DFT results

| crystal | system | theory | remark | result |
|---|---|---|---|---|
| (101)-oriented α-cristobalite SiO2 with 4.9 single surface silanol groups per square nanometer | etch step (*O)TiF3 + HF(g) → *OH + TiF4(g) (HF breaking the last Ti-O back bond; once the site has reacted with 2 HF; Ti in place of the reacting Si atom; the site also has a dative bond to *OH), simulation box with 1.63 nm² in-plane area | HSE06-D3(BJ)//r2SCAN+rVV10 | not checked against measurements; a better way to the gas may need less | energy required to desorb the volatile reaction product 0.56 eV |
| dimer-reconstructed Si(100)-(2×1) surface with each dimer atom capped by one Cl | etch step (*Si)SiCl3 + *Si-Cl → *Si-*Si + SiCl4(g) (SiCl4 leaving, with a neighbour's Cl; once the site has reacted with 2 Cl2), periodic surface cell, 1.18 nm² in area | HSE06-D3(BJ)//r2SCAN+rVV10 | r2SCAN+rVV10 missed its lab check on desorption; a better way to the gas may need less; includes the strain of a crowded layer | reaction energy of the product desorption step 0.29 eV |